Computed values

Within HSE06@PBE, ZnCd<sub>2</sub>SeTe<sub>2</sub> (P3m1, no. 156) ((0001)-plane biaxial strain: +1.5%, cell clamped out of plane) is found to have a calculated band gap of 1.11 eV.
Within HSE06, TiPbO<sub>2</sub>S (P4/mmm, no. 123) is found to have a calculated band gap of 0.73 eV.
Ag<sub>2</sub>KCs<sub>3</sub>As<sub>2</sub> (Pm, no. 6) was studied in PBE, where its formation energy equals -0.37 eV/atom.
Within PET-MAD-S 1.6 (machine-learned potential), TaSiCSn (Pmm2, no. 25) (-1.5% uniaxial strain parallel to [001]) is found to have a volume of 16.7 Å³/atom.
Sn4SSe3 (P4/mmm) was studied in PET-OMAD-S (machine-learned potential), where its lowest optical phonon at the zone centre (negative if imaginary) equals -51.61 cm⁻¹.
Within HSE06, Al<sub>5</sub>Y<sub>2</sub>BN<sub>8</sub> (P3m1, no. 156) is found to have a calculated smallest direct gap of 3.170 eV.
CoMn3B2 (Fmm2) was studied in MACE-MPA-0 (machine-learned potential), where its bulk modulus equals 223 GPa.
NiCoSi<sub>2</sub> (Pmm2, no. 25) was studied in AM05, where its net magnetic moment equals 0.07 μB/atom.
Within PET-OMAD-S (machine-learned potential), AgAu (P-6m2, no. 187) is found to have a shear modulus (Hill average) of 36.28 GPa, a Young's modulus (Hill average) of 100.2 GPa, an energy relative to the CuPt type structure of 5.52 meV/atom, a Poisson's ratio (Hill average) of 0.381, a longitudinal speed of sound in a polycrystal of 3.533 km/s and a transverse speed of sound in a polycrystal of 1.550 km/s.
Within PBEsol, ZrAl<sub>2</sub>PbO<sub>6</sub> (P4/mmm, no. 123) is found to have a calculated band gap of 1.84 eV.
Within PBE, ordered Mg<sub>2</sub>Sn<sub>0.5</sub>Ge<sub>0.5</sub> (P4/mmm, no. 123) is found to have a lowest optical phonon at the zone centre (negative if imaginary) of 85.93 cm⁻¹.
BiCuCe (F-43m, no. 216) was studied in PET-OMat-S (machine-learned potential), where its formation energy equals -0.40 eV/atom.
Within PBE+D3(BJ), a 2D form of Pb<sub>2</sub>MgO<sub>3</sub> (keeping the MgSn<sub>2</sub>O<sub>3</sub> lattice) is found to have an electron affinity of 1.98 eV.
Co3PdPt3 (R3) was studied in PBEsol, where its volume equals 13.2 Å³/atom.
PbZnAgMg (F-43m, no. 216) was studied in SevenNet-l3i5 (machine-learned potential), where its formation energy equals 0.02 eV/atom.
Within PBE+D3(BJ), Sn<sub>2</sub>TiZrTe<sub>8</sub> (P2/m, no. 10) (+0.8% isotropic strain within the (100) plane) is found to have a lattice constant a of 7.259 Å, a lattice constant b of 3.890 Å, a lattice constant c of 12.60 Å, a density of 6.524 g/cm³, a mean distance to the nearest neighbour of 2.846 Å and a shortest distance from Ti to its first shell of neighbours of 2.745 Å.